PBEsol predicts that substitutional lead on the tungsten site (PbW) in orthorhombic tungsten phosphide (1-in-16 replacement) has a density of states within about 0.4 eV of the Fermi level of 0.509 states/eV per atom.
PBEsol gives a neutral chromium vacancy defect (VCr) in CrZr2TaC4 (#65) (32-atom simulation cell) a density of states within about 0.4 eV of the Fermi level of 0.314 states/eV per atom, a spin polarisation near the Fermi level of 17.25 %, a net spin moment of the cell of 3.153 μB and a largest spin moment on one atom of 1.598 μB.